First-principles data

| compound | space group | case | functional | remark | result | experiment |
|---|---|---|---|---|---|---|
| Sn2FeNaO6 | #15 | - | LAK | not the ground state | net magnetization 0.50 μ_B/atom | - |
| pyrochlore Ti2La2O7 | - | under uniaxial strain of +1.5% in the [110] direction | DFT (PBEsol) | - | calculated VBM–CBM gap 2.88 eV | unstrained Ti2La2O7 (monoclinic perovskite, P21): band gap 3.8 eV |